Calculated properties

[PBE0-D3(BJ)//ωB97X-D3(BJ)] gaseous Fe(CO)3(py)⁻, doublet, anion of: tricarbonyl(pyridine)iron: change in electronic energy from doublet to quartet = 0.40 eV
[optB88-vdW//rev-vdW-DF2] SiHCl3 adsorbed on Ru/Si-terminated CsCl-type RuSi(110) precovered with 2.1 tmm per nm², 0.97 nm² cell, tmm: trimethylenemethane (remark: the same calculation in rev-vdW-DF2 missed its lab check on clean surfaces; it may split as it lands): energy of adsorption (negative = exothermic) = -0.61 eV
[RPBE] Pd substituting for Cu at the Σ5 (310)[001] symmetric tilt grain boundary in θ-CuAl2, 1 solute atom per 0.91 nm² (remark: not checked against measurements): ΔW_sep per solute atom (Rice-Wang), solute at the most stable site of either fracture surface, negative for embrittlement = 0.10 eV
[r2SCAN] zinc-blende SiGe (F-43m), P on Ge's site next to a vacancy of Si, an ordered alloy, charge +1, C3v symmetry, atom: the defect's P, with 3 Si as neighbours: highest local vibrational mode (LVM) frequency with only this atom allowed to move = 329 1/cm, Einstein-oscillator wavenumber ν̃_E for one atom vibrating along its second-stiffest axis in an otherwise rigid lattice = 328 1/cm, Einstein wavenumber along the softest principal axis (all other atoms fixed) = 212 1/cm
[r2SCAN+rVV10] (111) face of silicon capped with hydrogen atoms, neutral S atom on Si's site, 1.15 nm² slab cell: mean distance from S in the second atomic layer to its bonded host neighbours = 2.28 angstrom, mean S–host bond length d_avg at a site in the third atomic layer = 2.31 angstrom, mean length of the S atom's bonds to the host (in the eighth atomic layer) = 2.34 Å, ⟨d(S–host)⟩, top layer, site's H removed = 2.33 angstrom
[r2SCAN+rVV10 on r2SCAN geometries] tantalum nitride (TaN) (P-6m2), cleavage through a sheet of Al on Ta sites in the (10-10) plane, WC-type, Al at 2.95 atoms/nm² (1 per 4 primitive cells of the plane), neutral cell, cleavage between planes 1.70 Å apart, N outermost on one fracture face and Ta on the other (remark: not checked against measurements; r2SCAN probably overstates the clean faces' magnetism; the clean faces are a reconstruction, which may need heat to form): segregation energy per Al atom from the bulk to the relaxed fracture surface (negative for an embrittler) = -1.52 eV, relaxed (W_sep − W_sep,pure)/W_sep,pure = -14.6 %, relaxed work of separation W_sep (both surfaces combined) = 4.22 J/m2
[PBEsol on r2SCAN+rVV10 geometries] Pca2_1 Hf0.5Zr0.5O2 (001) slab in vacuum (6 cation layers), P along c, Hf and Zr in alternate planes, 1×2 periodicity, 2 OH⁻ on the positive polar surface and 2 H⁺ on the negative polar surface, doping 2 Dy_Hf and 1 V_O per 53 Å², dopant sites in the top cation layer of the negative polar surface (remark: not checked against measurements; includes a lasting rearrangement of the host; sensitive to the arrangement of H): ΔE_vac(doped) − ΔE_vac(undoped) with ΔE_vac taken as positive minus negative polar face = -0.75 eV
[HSE06] β-gallium oxide, (In_Ga + Zn_Ga) complex, q = 0, S = 1/2, at the Ga site with 4 O neighbors (avg. 1.84 Å) and the Ga site with 6 O neighbors (avg. 2.00 Å), approximately Cs symmetry: total spin population on the Ga atoms = -0.02 electrons, total spin population on the In atoms = 0.00 electrons, total spin population on the O atoms = 1.00 electrons, total spin population on the Zn atoms = 0.02 electrons
[r2SCAN] amorphous In-Zn mixed oxide with a molar In-to-Zn ratio of 1:5, O atom (bonded to 2 In and 2 Zn; 3.73 Å from the defect) at interstitial H (charge -1; as a hydroxyl; nearest metals Zn at 2.4 Å, Zn at 2.4 Å, Zn at 2.5 Å, Zn at 2.6 Å and Zn at 2.6 Å) (remark: such values missed their lab check; a learned potential made the glass; it may ionize in a larger cell; metals trap two of the electrons, and in HSE06 such forms are almost never as stable as charge +1; includes a lasting rearrangement of the glass): ¹⁷O C_Q = 2.82 MHz, EFG asymmetry parameter η = 0.58
[HSE06] SiO2/Si(110) interface, Si atom (bonded to 4 Si at 2.34 to 2.37 Å; 3.8 Å from the defect's centre; 6.5 Å into the Si from the other interface) at a Si vacancy (charge 0; 8.6 Å into the Si from the interface) in a stack (remark: one small model of the interface): ground-state intrinsic atomic orbital (IAO) charge on the silicon atom = 0.00 e
[HSE06] ordered In0.25Al0.75As (P-43m), point defect H_As, ordered alloy: nearest-neighbour H–Al distance, charge state -2 = 1.56 angstrom, H off-site displacement, q = -2 = 1.14 angstrom
[ωB97X-V] the transition state of the gas-phase ligand exchange Ru(acac)2(CO)2 + SiH2I2 → Ru(acac)I(CO)2 + SiH2IOC(CH3)(CHC(CH3)(O)), singlet path; acac: acetylacetonate: imaginary frequency magnitude = 63 1/cm, Hirshfeld group charge Q of the atoms originating from the first reactant = 0.46 e
[binary-encounter-Bethe (BEB) theory on G0W0 levels//ωB97X-D3(BJ)] gaseous SiMe3(nPr), name: trimethyl(propyl)silane (remark: not checked against measurements): ⟨σ_ion v⟩ for Maxwellian electrons at kT_e = 2 eV = 4.1e-16 m³/s, ⟨σ_ion v⟩ for Maxwellian electrons at kT_e = 3 eV = 3.9e-15 m³/s, ⟨σ_ion v⟩ for Maxwellian electrons at kT_e = 5 eV = 2.8e-14 m³/s, ⟨σ_ion v⟩ for Maxwellian electrons at kT_e = 10 eV = 1.5e-13 m³/s
[harmonic transition-state theory on optB88-vdW//rev-vdW-DF2] the reaction SiHCl3* → SiCl3* + H* on Si-terminated IrSi(011) (axes b < a < c) precovered with 7.6 Cl per nm², 1.57 nm² cell (remark: the same calculation in rev-vdW-DF2 missed its lab check on clean surfaces' barriers; the layer rearranges into a higher form than its reference, and a lower one may exist; may be too fast, as any rise to the separated fragments isn't counted): log10 of the forward rate constant in s⁻¹ at 200 °C = -3.7, log10 of the forward rate constant in s⁻¹ at 300 °C = -1.1, log10 of the forward rate constant in s⁻¹ at 400 °C = 0.7, log10 of the probability of reaction per impinging gas molecule at 300 °C, provided the layer does not block it = -13.5
[binary-encounter-Bethe (BEB) theory on Hartree-Fock orbitals with an ωB97M-V threshold] gaseous Ru(vtms)(CO)3, name: tricarbonyl(vinyltrimethylsilane)ruthenium (remark: not checked against measurements): total electron ionization cross section at 50 eV = 26.2 Å², total electron ionization cross section at 70 eV = 28.4 Å², total electron ionization cross section at 100 eV = 28.2 Å², total electron ionization cross section at 200 eV = 23.0 Å², total electron ionization cross section at 500 eV = 13.8 Å², total electron ionization cross section at 1000 eV = 8.46 Å²
[LAK on r2SCAN geometries] amorphous multicomponent oxide with In, Ga and Zn cations in a mole ratio of 10:1:1, O atom (bonded to 3 In; 3.18 Å from the defect) at interstitial H (charge +1; as a hydroxyl; nearest metals Zn at 2.5 Å, In at 2.7 Å, In at 2.8 Å, In at 2.8 Å and In at 3.4 Å) (remark: such values missed their lab check; a learned potential made the glass): ¹⁷O C_Q = 4.23 MHz